## tetragonal Al2BAs3 [No. 119], (100)-oriented surface, 7.5 Å film
DFT (PBEsol) results
mean NN distance: 2.264 Å
geometric slab thickness excluding atomic radii: 6.134 Å
shortest interatomic distance: 2.037 Å